Simulation summary

Within B3LYP-D4/C-PCM, the second transition state in the aqueous cleavage of the Si-Si bond of Si(OH)-Si under the dimer of a nine-atom cage cut from Si(100) and capped with H (a cluster model of silicon) by HF2⁻ (3 further explicit waters, etchant at 1 mol/L, associative path; at this point: Si-Si breaks) is found to have a Si-Si distance (bond to the leaving group) of 3.436 Å and a magnitude of the imaginary frequency of 81 cm-1. Within B3LYP-D4/C-PCM, the first transition state in the aqueous cleavage of the Si-Si bond of SiH2(OH)-SiH2BH3⁻ (a cluster model of boron-doped silicon) by HF (3 further explicit waters, etchant at 1 mol/L, associative path; at this point: Si-F forms and 2 H transfers) is found to have a Si-Si distance (bond to the leaving group) of 2.354 Å, a magnitude of the imaginary frequency of 545 cm-1, a Si-F distance (forming bond) of 2.183 Å and an angle between the forming bond and the bond to the leaving group of 83 degrees. Within B3LYP-D4/C-PCM, the second transition state in the aqueous cleavage of the Si-Si bond of Si(SiH3)2(OH)-SiH3 (a cluster model of silicon) by water (3 further explicit waters, in pure water, associative path; at this point: Si-Si breaks and 2 H transfers) is found to have a Si-Si distance (bond to the leaving group) of 3.648 Å and a magnitude of the imaginary frequency of 38 cm-1. Within B3LYP-D4/C-PCM, the intermediate in the aqueous cleavage of the Si-Si bond of Si(AsH2)(SiH3)(OH)-SiH3 (a cluster model of silicon with arsenic) by water (3 further explicit waters, in pure water, direct path with no adduct; at this point: with the bond broken and a new group on the center) is found to have a Si-Si distance (bond to the leaving group) of 4.115 Å. Within B3LYP-D4/C-PCM, the first intermediate in the aqueous cleavage of the Si-Si bond of Si(SiH3)2(OH)-SiH3 (a cluster model of silicon) by F⁻ with NH4⁺ (3 further explicit waters, etchant at 1 mol/L, its parts already together, associative path; at this point: adduct) is found to have a Si-Si distance (bond to the leaving group) of 2.342 Å, a Si-F distance (new bond) of 2.277 Å and an angle between the new bond and the bond to the leaving group of 77 degrees. Within B3LYP-D4/C-PCM, the intermediate in the aqueous cleavage of the Si-Si bond of SiH(GeH3)(SiH3)-SiH3 (a cluster model of SiGe) by HF2⁻ (3 further explicit waters, etchant at 1 mol/L, associative path; at this point: adduct) is found to have a Si-Si distance (bond to the leaving group) of 2.339 Å, a Si-F distance (new bond) of 1.851 Å and an angle between the new bond and the bond to the leaving group of 94 degrees. Within B3LYP-D4/C-PCM, the first transition state in the aqueous cleavage of the Si-Si bond of Si(AsH2)(SiH3)(OH)-SiH3 (a cluster model of silicon with arsenic) by F⁻ (3 further explicit waters, etchant at 1 mol/L, associative path; at this point: Si-F forms) is found to have a Si-Si distance (bond to the leaving group) of 2.345 Å, a magnitude of the imaginary frequency of 108 cm-1, a Si-F distance (forming bond) of 2.139 Å and an angle between the forming bond and the bond to the leaving group of 87 degrees. the second intermediate in the aqueous cleavage of the Si-Si bond of SiH2(OH)-Si(SiH3)(GeH3)2 (a cluster model of SiGe) by HF2⁻ (3 further explicit waters, etchant at 1 mol/L, associative path; at this point: with the bond broken and a new group on the center) was studied in B3LYP-D4/C-PCM, where its Si-Si distance (bond to the leaving group) equals 4.783 Å, its Si-F distance (new bond) equals 1.631 Å and its angle between the new bond and the bond to the leaving group equals 143 degrees. Within B3LYP-D4/C-PCM, the second transition state in the aqueous cleavage of the Si-Si bond of Si(SiH3)(OH)2-SiH3 (a cluster model of silicon) by water (helped by HF) (3 further explicit waters, etchant at 1 mol/L, direct path with no adduct; at this point: 2 H transfers) is found to have a Si-Si distance (bond to the leaving group) of 4.153 Å and a magnitude of the imaginary frequency of 1042 cm-1. Within B3LYP-D4/C-PCM, the second transition state in the aqueous oxidation of the Si-Si bond of SiH2(OH)-Si(SiH3)2GeH3 (a cluster model of SiGe) by H2O2 (3 further explicit waters, etchant at 1 mol/L, multistep oxidation; at this point: H transfer) is found to have a Si-Si distance (bond to the leaving group) of 2.393 Å and a magnitude of the imaginary frequency of 519 cm-1. Within B3LYP-D4/C-PCM, the third transition state in the aqueous cleavage of the Si-Si bond of Si(OH)F-Si on an edge of a ten-atom cage cut from silicon and capped with H, as on a (100) face (a cluster model of silicon) by HF (3 further explicit waters, etchant at 1 mol/L, associative path; at this point: 2 H transfers) is found to have a Si-Si distance (bond to the leaving group) of 4.173 Å and a magnitude of the imaginary frequency of 668 cm-1. Within B3LYP-D4/C-PCM, the intermediate in the aqueous oxidation of the Si-Si bond of Si(OH)F2-SiH3 (a cluster model of silicon) by HO2⁻ (3 further explicit waters, etchant at 1 mol/L, multistep oxidation; at this point: adduct) is found to have a Si-Si distance (bond to the leaving group) of 2.365 Å. Within B3LYP-D4/C-PCM, the first intermediate in the aqueous cleavage of the Si-Si bond of Si(OH)3-SiH3 (a cluster model of silicon) by water (helped by ethylenediamine) (3 further explicit waters, etchant at 1 mol/L, associative path; at this point: adduct) is found to have a Si-Si distance (bond to the leaving group) of 2.367 Å. Within B3LYP-D4/C-PCM, the intermediate in the aqueous cleavage of the Si-Si bond of Si(BH3⁻)(SiH3)(OH)-SiH3 (a cluster model of silicon with boron) by HF (3 further explicit waters, etchant at 1 mol/L, direct path with no adduct; at this point: with the bond broken and a new group on the center) is found to have a Si-Si distance (bond to the leaving group) of 4.288 Å, a Si-F distance (new bond) of 1.671 Å and an angle between the new bond and the bond to the leaving group of 102 degrees. the first transition state in the aqueous oxidation of the Si-Si bond of SiH2(OH)-SiH3 (a cluster model of silicon) by peracetic acid (3 further explicit waters, etchant at 1 mol/L, multistep oxidation; at this point: Si-O forms and 2 H transfers) was studied in B3LYP-D4/C-PCM, where its Si-Si distance (bond to the leaving group) equals 2.353 Å, its magnitude of the imaginary frequency equals 548 cm-1, its Si-O distance (forming bond) equals 1.987 Å and its angle between the forming bond and the bond to the leaving group equals 92 degrees. the second transition state in the aqueous cleavage of the Si-Si bond of SiH(OH)2-SiH3 (a cluster model of silicon) by HF (3 further explicit waters, etchant at 1 mol/L, associative path; at this point: Si-Si breaks and 3 H transfers) was studied in B3LYP-D4/C-PCM, where its Si-Si distance (bond to the leaving group) equals 3.299 Å and its magnitude of the imaginary frequency equals 120 cm-1. the second transition state in the aqueous cleavage of the Si-Si bond of Si(OH)3-SiH3 (a cluster model of silicon) by HO2⁻ (keeping its O-O bond) (3 further explicit waters, etchant at 1 mol/L, associative path; at this point: Si-Si breaks) was studied in B3LYP-D4/C-PCM, where its Si-Si distance (bond to the leaving group) equals 3.162 Å and its magnitude of the imaginary frequency equals 118 cm-1. the second transition state in the aqueous cleavage of the Si-Si bond of SiH2F-SiH3 (a cluster model of silicon) by water (3 further explicit waters, in pure water, associative path; at this point: Si-Si breaks) was studied in B3LYP-D4/C-PCM (remark: the vibrations don't confirm a saddle), where its Si-Si distance (bond to the leaving group) equals 3.389 Å and its magnitude of the imaginary frequency equals 26 cm-1. the intermediate in the aqueous cleavage of the Si-Si bond of SiH2(OH)-SiH2F (a cluster model of silicon) by water (3 further explicit waters, in pure water, associative path; at this point: adduct) was studied in B3LYP-D4/C-PCM, where its Si-Si distance (bond to the leaving group) equals 2.297 Å. Within B3LYP-D4/C-PCM, the second intermediate in the aqueous cleavage of the Si-Si bond of SiH2(OH)-SiH2PH2 (a cluster model of phosphorus-doped silicon) by F⁻ (3 further explicit waters, etchant at 1 mol/L, associative path; at this point: with the bond broken and a new group on the center) is found to have a Si-Si distance (bond to the leaving group) of 4.095 Å, a Si-F distance (new bond) of 1.638 Å and an angle between the new bond and the bond to the leaving group of 98 degrees. Within B3LYP-D4/C-PCM, the first transition state in the aqueous oxidation of the Si-Si bond of SiH2(OH)-SiH2CH3 (a cluster model of carbon-doped silicon) by H2O2 (3 further explicit waters, etchant at 1 mol/L, multistep oxidation; at this point: Si-O forms and 2 H transfers) is found to have a Si-Si distance (bond to the leaving group) of 2.366 Å, a magnitude of the imaginary frequency of 419 cm-1, a Si-O distance (forming bond) of 1.907 Å and an angle between the forming bond and the bond to the leaving group of 86 degrees. gaseous Si(SiH3)Cl2⁻ (singlet, anion of: dichloro(silyl)silicon) was studied in ωB97X-D3(BJ), where its Si-Si distance equals 2.370 Å, its Si-Cl distance (center to ligand) equals 2.204 Å, its Cl-Si-Cl angle (at the central atom) equals 99 degrees and its Cl-Si-Si angle (at the central atom) equals 92 degrees. the second transition state in the aqueous cleavage of the Si-Si bond of SiH(NH2)2-SiH3 (a cluster model of silicon-rich nitride) by HF2⁻ (3 further explicit waters, etchant at 1 mol/L, associative path; at this point: Si-F forms) was studied in B3LYP-D4/C-PCM, where its Si-Si distance (bond to the leaving group) equals 2.359 Å, its magnitude of the imaginary frequency equals 133 cm-1, its Si-F distance (forming bond) equals 2.292 Å and its angle between the forming bond and the bond to the leaving group equals 74 degrees. Within B3LYP-D4/C-PCM, the first transition state in the aqueous cleavage of the Si-Si bond of SiF-Si at a corner of a ten-atom cage cut from silicon and capped with H, as on a (111) face (a cluster model of silicon) by HF2⁻ (3 further explicit waters, etchant at 1 mol/L, associative path; at this point: Si-F forms) is found to have a Si-Si distance (bond to the leaving group) of 2.349 Å, a magnitude of the imaginary frequency of 95 cm-1, a Si-F distance (forming bond) of 2.149 Å and an angle between the forming bond and the bond to the leaving group of 85 degrees. Within B3LYP-D4/C-PCM, the intermediate in the aqueous cleavage of the Si-Si bond of SiH-Si under the dimer of a nine-atom cage cut from Si(100) and capped with H (a cluster model of silicon) by HF2⁻ (3 further explicit waters, etchant at 1 mol/L, direct path with no adduct; at this point: with the bond broken and a new group on the center) is found to have a Si-Si distance (bond to the leaving group) of 3.775 Å, a Si-F distance (new bond) of 1.671 Å and an angle between the new bond and the bond to the leaving group of 171 degrees. Within B3LYP-D4/C-PCM, the intermediate in the aqueous cleavage of the Si-Si bond of Si(OH)3-SiH2BH3⁻ (a cluster model of boron-doped silicon) by HF (3 further explicit waters, etchant at 1 mol/L, associative path; at this point: adduct) is found to have a Si-Si distance (bond to the leaving group) of 2.356 Å, a Si-F distance (new bond) of 1.801 Å and an angle between the new bond and the bond to the leaving group of 90 degrees. Within B3LYP-D4/C-PCM, the third transition state in the aqueous cleavage of the Si-Si bond of Si(OH)F-Si on an edge of a ten-atom cage cut from silicon and capped with H, as on a (100) face (a cluster model of silicon) by F⁻ (3 further explicit waters, etchant at 1 mol/L, associative path; at this point: H transfer) is found to have a Si-Si distance (bond to the leaving group) of 4.139 Å and a magnitude of the imaginary frequency of 685 cm-1. Within B3LYP-D4/C-PCM, the transition state in the aqueous cleavage of the Si-Si bond of SiH(SiH3)(OH)-SiH3 (a cluster model of silicon) by H3PO4 (3 further explicit waters, etchant at 1 mol/L, direct path with no adduct; at this point: Si-O forms, Si-Si breaks and 2 H transfers) is found to have a Si-Si distance (bond to the leaving group) of 3.457 Å, a magnitude of the imaginary frequency of 60 cm-1, a Si-O distance (forming bond) of 1.695 Å and an angle between the forming bond and the bond to the leaving group of 170 degrees. the intermediate in the aqueous oxidation of the Si-Si bond of Si(OSiH3)(SiH3)(OH)-SiH3 (a cluster model of silicon with oxygen) by H2O2 (3 further explicit waters, etchant at 1 mol/L, multistep oxidation; at this point: adduct) was studied in B3LYP-D4/C-PCM, where its Si-Si distance (bond to the leaving group) equals 2.352 Å. the transition state of the gas-phase oxidative addition Rh(acac)(cod) + Si2H6 → Rh(SiH3)2(acac)(cod) (singlet path; acac: acetylacetonate, cod: 1,5-cyclooctadiene) was studied in ωB97X-D3(BJ), where its Si-Si distance (breaking bond) equals 2.38 Å, its Si-Si Mayer bond order (breaking bond) equals 0.84, its Rh-Si distance (shorter forming bond) equals 2.76 Å, its Rh-Si Mayer bond order (shorter forming bond) equals 0.26, its Rh-Si distance (longer forming bond) equals 2.92 Å and its Rh-Si Mayer bond order (longer forming bond) equals 0.18. Within B3LYP-D4/C-PCM, the second transition state in the aqueous oxidation of the Si-Si bond of Si(SiH3)2(OH)-SiH3 (a cluster model of silicon) by HO2⁻ (no further explicit waters, etchant at 1 mol/L, multistep oxidation; at this point: Si-O forms, Si-Si breaks, O-O breaks and H transfer) is found to have a Si-Si distance (bond to the leaving group) of 2.466 Å and a magnitude of the imaginary frequency of 36 cm-1. the transition state in the aqueous cleavage of the Si-Si bond of Si(OH)3-SiH3 (a cluster model of silicon) by HF (no further explicit waters, etchant at 1 mol/L, direct path with no adduct; at this point: Si-F forms, Si-Si breaks and H transfer) was studied in B3LYP-D4/C-PCM, where its Si-Si distance (bond to the leaving group) equals 2.616 Å, its magnitude of the imaginary frequency equals 1109 cm-1, its Si-F distance (forming bond) equals 2.354 Å and its angle between the forming bond and the bond to the leaving group equals 75 degrees.